| Compound | Space group | Functional | Result |
|---|---|---|---|
| Sc2VCo3 | R-3m | r2SCAN | plasma energy 4.3 eV; root mean square Fermi speed 0.38 ×10⁶ m/s; coupling weighted logarithmic mean phonon energy 23 meV; coupling weighted root mean square phonon energy 26 meV; lambda times mean square phonon energy 200 meV²; phonon energy below which half of lambda lies 25 meV |
| NiAs-type scandium monotelluride | - | r2SCAN | plasma energy 3.1 eV; root mean square Fermi speed 0.38 ×10⁶ m/s; coupling weighted logarithmic mean phonon energy 15 meV; coupling weighted root mean square phonon energy 18 meV; lambda times mean square phonon energy 110 meV²; phonon energy below which half of lambda lies 15 meV |
| Zr2CSb | P63/mmc | r2SCAN | plasma energy 4.8 eV; root mean square Fermi speed 0.57 ×10⁶ m/s; states of both spins at Fermi level 0.49 per eV per atom; electron phonon coupling lambda 0.58; transport electron phonon coupling 0.59; phonon energy below which half of the transport coupling lies 18 meV |
| Rh6Sn5B2 | P-62m | PBEsol+SOC | plasma energy (a) 3.2 eV; plasma energy (c) 3.4 eV |
| YNi3Ga2 | P6/mmm | r2SCAN | plasma energy (a) 2.1 eV; plasma energy (c) 6.3 eV |
| α-PdBi2 | - | r2SCAN | plasma energy 4.8 eV; root mean square Fermi speed 0.79 ×10⁶ m/s; coupling weighted logarithmic mean phonon energy 7.1 meV; coupling weighted root mean square phonon energy 8.5 meV; lambda times mean square phonon energy 41 meV²; phonon energy below which half of lambda lies 7.4 meV |
| LaPdPb | P-62m | PBEsol+SOC | plasma energy (a) 1.8 eV; plasma energy (c) 2.7 eV |
| ErPtSn | P-62m | r2SCAN | plasma energy (a) 2.4 eV; plasma energy (c) 4.1 eV |
| CaPd2Ge2 | I4/mmm | r2SCAN | plasma energy 5.5 eV; root mean square Fermi speed 0.66 ×10⁶ m/s; coupling weighted logarithmic mean phonon energy 11 meV; coupling weighted root mean square phonon energy 14 meV; lambda times mean square phonon energy 120 meV²; phonon energy below which half of lambda lies 9.4 meV |
| BaRuIrGe2 | I-4m2 | r2SCAN | plasma energy 3.5 eV; root mean square Fermi speed 0.52 ×10⁶ m/s; coupling weighted logarithmic mean phonon energy 13 meV; coupling weighted root mean square phonon energy 18 meV; lambda times mean square phonon energy 83 meV²; phonon energy below which half of lambda lies 12 meV |
| HfNi2Si2 | I4/mmm | PBEsol+SOC | plasma energy (a) 4.7 eV; plasma energy (c) 6.5 eV |
| CaCo2Si2 | I4/mmm | r2SCAN | plasma energy 4.1 eV; root mean square Fermi speed 0.56 ×10⁶ m/s; states of both spins at Fermi level 0.31 per eV per atom; electron phonon coupling lambda 0.18; transport electron phonon coupling 0.19; phonon energy below which half of the transport coupling lies 26 meV |